Formula, Space group, Case, Method, Remark, Result
monoclinic YSbS3, P21/m, "(010) slab, 12.2 Å thin film", hybrid DFT (HSE06), -, ionisation energy 5.40 eV
triclinic Al2SnSi3O11, P1, -, rev-vdW-DF2, -, computed band gap 2.20 eV
cubic Ag3NbS4, P-43m, "Zn_Ag center, 1/12 substitution", r²SCAN+D3(BJ)-ATM, -, ΔE_sub -0.08 eV
trigonal Ba2NH, P-3m1, "(11-20) slab, 7.7 Å thin film", MS1, -, surface energy γ 0.37 J/m²
tetragonal HfZrN2O, I4mm, "(100) slab, 8.0 Å thin film", r²SCAN+SOC, -, EA 2.15 eV
Ca2Pb, Pnma, "neutral Ca vacancy (13-fold site), 24-atom cell, Pb-rich", hybrid DFT (HSE06), doubtful: it includes the strain energy of another functional's geometry, ΔEf 0.82 eV
Sr2MgZn, -, "(110) film, about 14 Å thick (on the ordered crystal's own axes), with Hg for the outermost Zn", vdW-DF3-opt1, -, density of states within about 0.2 eV of the Fermi energy 0.827 states/eV per atom
orthorhombic ZrMoSi, Pnma, "(001) slab, 12.3 Å thin film", hybrid DFT (HSE06), -, computed band gap 0.00 eV
hexagonal RbLuO2, P63/mmc, "(11-20) slab, 8.5 Å thin film", DFT-PBEsol, -, surface energy γ 0.97 J/m²
orthorhombic YScGa, Pnma, -, PET-MAD-S 1.6 (machine-learned potential), -, min. optical phonon freq. at Γ (imag. as negative) 98.88 cm^-1
orthorhombic Rh5NiAl6, Immm, -, DFT (LDA), "doubtful: the average over energy may be far from the value at the Fermi level itself, and can even change the other way", density of states within about 0.4 eV of the Fermi energy 0.405 states/eV per atom
ZrGe, C2/c, -, DFT (r2SCAN), -, density of states within about 0.4 eV of the Fermi energy 0.358 states/eV per atom